Calculated properties

[r2SCAN] monoclinic Sr3Zn2Ga2 (space group C2/m): volume-normalized absorption cross section of a small nanosphere in water (400–700 nm) = 29 μm²/μm³, volume-normalized absorption cross section of a small nanosphere in water (700–1350 nm) = 7.4 μm²/μm³
[r2SCAN] rhombohedral BaPdGaAl (space group R3m): volume-normalized absorption cross section of a small nanosphere in water (400–700 nm) = 28 μm²/μm³, volume-normalized absorption cross section of a small nanosphere in water (700–1350 nm) = 8.1 μm²/μm³